Simulation summary

Crystal, Case, Method, Electron affinity [eV]
antifluorite Na2S, "(110) surface, t_film = 9.3 Å", HSE06@PBE, 2.12